Al(OH)2I·2H2O in C2/c, monoclinic by r²SCAN+rVV10 shifted to the HSE06 gap => refractive index n along [010] at λ = 589 nm 1.66, principal refractive index at 589 nm (axis inclined 4° to c) 1.66, 589 nm index of refraction with vibration direction approximately normal to (100) 1.72
Sr3Cr2HfO9 in C2, monoclinic by r²SCAN+U shifted to the HSE06 gap => refractive index n along [010] at λ = 589 nm 2.32, principal refractive index at 589 nm (axis inclined 38° to c) 2.33, index of refraction at 39° to the a-axis for a wavelength of 589 nm 2.85
CsCu3TiSe4 in P2_1/m, monoclinic by r²SCAN+rVV10 shifted to the HSE06 gap => refractive index (589 nm, nearly ⊥ ab plane) 2.73, refractive index n along [010] at λ = 589 nm 2.89, index of refraction at 5° to the a-axis for a wavelength of 589 nm 3.18
Mg2TcN3 in P-1, triclinic by r²SCAN shifted to the HSE06 gap => principal refractive index at 589 nm (axis inclined 39° to c) 2.98, principal refractive index at 589 nm (axis inclined 55° to c) 3.42, index of refraction at 17° to the a-axis for a wavelength of 589 nm 4.03
LiBaCuF6 in P312 by r²SCAN shifted to the HSE06 gap => ordinary index n_o at 589 nm (E ⊥ c) 1.57, n (E ∥ c, λ = 589 nm) 1.58
BaSr2MnS4 in Cmcm, orthorhombic by r²SCAN+rVV10 shifted to the HSE06 gap => refractive index at 589 nm for light polarized along a 2.26, refractive index n along [010] at λ = 589 nm 2.23, n (E ∥ c, λ = 589 nm) 2.22
AgCO3 in C2/c, monoclinic by r²SCAN shifted to the HSE06 gap => index of refraction at 48° to the a-axis for a wavelength of 589 nm 2.92, principal refractive index at 589 nm (axis inclined 14° to c) 2.48, refractive index n along [010] at λ = 589 nm 5.85
AcBi2O4At in P4/mmm, tetragonal by r²SCAN shifted to the HSE06 gap + SOC => ordinary index n_o at 589 nm (E ⊥ c) 2.76, n (E ∥ c, λ = 589 nm) 2.72
BiAuSe2 in R-3m, rhombohedral by r²SCAN shifted to the HSE06 gap + SOC => ordinary index n_o at 589 nm (E ⊥ c) 4.07, n (E ∥ c, λ = 589 nm) 4.35
Sr2Bi2Te5 in P-3m1 by r²SCAN+rVV10 shifted to the HSE06 gap => ordinary index n_o at 589 nm (E ⊥ c) 4.73, n (E ∥ c, λ = 589 nm) 4.17
Sr3Fe2IrO9 in C2/m, monoclinic by r²SCAN+U shifted to the HSE06 gap => index of refraction at 10° to the a-axis for a wavelength of 589 nm 2.14, principal refractive index at 589 nm (axis inclined 28° to c) 2.12, refractive index n along [010] at λ = 589 nm 3.07
KCuTiBr6 in C2, monoclinic by r²SCAN+rVV10 shifted to the HSE06 gap => refractive index n along [010] at λ = 589 nm 2.80, principal refractive index at 589 nm (axis inclined 3° to c) 2.35, 589 nm index of refraction with vibration direction approximately normal to (100) 3.38